Calculated properties

HgZnS2 in Cm, N on S's site, site 2a at 0.93 0 0.32 by r2SCAN with HSE06 band edges -> (3+/2+) thermodynamic transition level above the valence band edge 0.18 eV, (3+/2+) thermodynamic transition level below the conduction band edge 1.35 eV
ZrTaO4 in P21/c, (11-1) surface, ending in O over ZrTaO2 by r²SCAN -> outward relaxation of surface O atoms relative to the slab center -0.09 Å